DFT results

DFT-r2SCAN predicts that an O atom (bonded to 2 In and 1 Ga; 2.97 Å from the defect) at an O vacancy (charge 0; the missing O was bonded to 1 In and 2 Ga; nearest metals In at 1.6 Å, Ga at 1.7 Å, Ga at 2.2 Å, Zn at 3.4 Å and Zn at 3.5 Å) in non-crystalline In–Ga–Zn oxide with [In]:[Ga]:[Zn] = 2:1:1 (remark: such values missed their lab check; a learned potential made the glass) has an electric quadrupole coupling constant C_Q of the O-17 nucleus of 5.01 MHz and an EFG asymmetry parameter η of 0.14. LAK on r²SCAN geometries gives an O atom (bonded to 2 In and 1 Ga at 1.82 to 2.17 Å) in amorphous In-Ga-Zn oxide (In:Ga:Zn = 2:3:1) (defect-free, quenched sample 3) (remark: such values missed their lab check; a learned potential made the glass) an electric quadrupole coupling constant C_Q of the O-17 nucleus of 4.17 MHz. DFT-r2SCAN gives an O atom (bonded to 4 In; 3.98 Å from the defect) at an O vacancy (charge 0; the missing O was bonded to 4 In; nearest metals In at 1.8 Å, In at 1.9 Å, In at 2.4 Å, In at 2.5 Å and Ga at 3.5 Å) in amorphous ternary oxide containing indium and gallium in a mole ratio of 2 to 1 (remark: such values missed their lab check; a learned potential made the glass) an electric quadrupole coupling constant C_Q of the O-17 nucleus of 2.37 MHz and an EFG asymmetry parameter η of 0.82. LAK on r²SCAN geometries gives an O atom (bonded to 1 In, 1 Ga and 2 Zn; to 2 In, 1 Ga and 1 Zn without the defect; 3.65 Å from the defect) at an O vacancy (charge +2; the missing O was bonded to 2 In and 1 Ga; nearest metals In at 2.0 Å, Ga at 2.1 Å, Ga at 2.5 Å, In at 2.7 Å and Ga at 3.3 Å) in amorphous InGaZnO4 (cooled at 3 K/ps) (remark: such values missed their lab check; a learned potential made the glass) an electric quadrupole coupling constant C_Q of the O-17 nucleus of 3.18 MHz.